First-principles data

With RS-DDH, we obtain for HgPtCl6 (C2/m) (-1.5% uniaxial strain along [001]) a calculated electronic band gap of 3.10 eV. Calculations on Na2ScPS4 (P2/m) with HSE06 yield a calculated electronic band gap of 1.66 eV. Calculations on Pd₂NiGa (P4/mmm, #123) with PBEsol yield a calculated electronic band gap of 0.00 eV. With HSEsol, we obtain for La₂PbSnO₆ (R-3, #148) a calculated electronic band gap of 3.30 eV. With r2SCAN, we obtain for TiV₂Ga₃ (Cmmm, #65) (uniaxially strained by +1.2% along [010]) a calculated electronic band gap of 0.00 eV. Calculations on Sc₂AgGa (Fm-3m, #225) with r2SCAN+rVV10 yield a calculated electronic band gap of 0.00 eV. With evGW0@r2SCAN, we obtain for Ba₂LaFeO₆ (Fm-3m, #225) (remark: not the ground state) a calculated electronic band gap of 2.61 eV. With SOGGA11-X, we obtain for SrPdTe (I4₁md, #109) a calculated electronic band gap of 2.27 eV. With LDA, we obtain for AgCd₂InS₄ (I-42m, #121) (under 1.5 GPa) a calculated electronic band gap of 0.54 eV. With HSE06, we obtain for Pd₂Cu₃ (C2/m, #12) a calculated electronic band gap of 0.00 eV. Calculations on MnRuSn4 (I422) with PBEsol yield a calculated electronic band gap of 0.00 eV. Calculations on GaZn2Ge (R3m) (on the lattice of GaAl2Ge) with HSE06 yield a calculated electronic band gap of 0.00 eV. With TPSS, we obtain for Ag2Bi2S3Se (C2) a calculated electronic band gap of 0.59 eV. Calculations on ZrTa3C4 (I4/mmm) with AM05 yield a calculated electronic band gap of 0.00 eV. With HSE06, we obtain for B₃As₂Sb (Imm2, #44) ((010) biaxial strain, ε = +1.2%) a calculated electronic band gap of 1.52 eV. With HISS, we obtain for BaZn (Pm-3m, #221) a calculated electronic band gap of 0.00 eV. Calculations on Mo₂IrZn (P4/mmm, #123) (in the unit cell of Fe₂IrZn) with HSE06 yield a calculated electronic band gap of 0.00 eV. Calculations on VNO (P2₁/c, #14) (in the unit cell of NbNO) with HSE06 yield a calculated electronic band gap of 1.36 eV. With DD-RSH-CAM, we obtain for NaYSeTe (R3m, #160) a calculated electronic band gap of 2.25 eV. Calculations on AgBiW₂O₈ (I-4, #82) with HSE06 yield a calculated electronic band gap of 3.88 eV. With PBEsol, we obtain for Sr₃Ca₃SnS₈ (R-3m, #166) (uniaxially strained by +3% along [11-20]) a calculated electronic band gap of 1.02 eV. Calculations on NbMo (Fd-3m, #227) with PBEsol+SOC yield a calculated electronic band gap of 0.00 eV. Calculations on Zn₂Ga₂S₅ (P-3m1, #164) with DD-r2SCANH yield a calculated electronic band gap of 2.49 eV. Calculations on InAlMo₂O₈ (P-3m1, #164) ((0001) biaxial strain, ε = -0.5%) with LDA yield a calculated electronic band gap of 3.32 eV. With PBEsol, we obtain for Ga₅N₃As₂ (R3m, #160) ((10-10) biaxial strain, ε = -2%) a calculated electronic band gap of 0.00 eV. With HSE12s, we obtain for SrCd₂Bi₂ (P-3m1, #164) a calculated electronic band gap of 0.00 eV. Calculations on YInSc₂Te₂ (P4mm, #99) with r2SCAN+rVV10 yield a calculated electronic band gap of 0.00 eV. With HSE06, we obtain for SrAu₂Sn (R-3m, #166) a calculated electronic band gap of 0.00 eV. Calculations on NiB (Cmcm) (-4.5% uniaxial strain along [010]) with HSE06 yield a calculated electronic band gap of 0.00 eV. Experimentally, unstrained NiB (Cmcm) has a band gap of 0 eV (metallic, no gap). With PBEsol, we obtain for wolframite InTaO₄ (P2/c, #13) a calculated electronic band gap of 3.60 eV. Calculations on InGa₂Al₂As₅ (Imm2, #44) with MN12-SX yield a calculated electronic band gap of 1.37 eV. Calculations on V₄NiGa (Cmmm, #65) (in the unit cell of V₄AuGa) with HSE06 yield a calculated electronic band gap of 0.00 eV.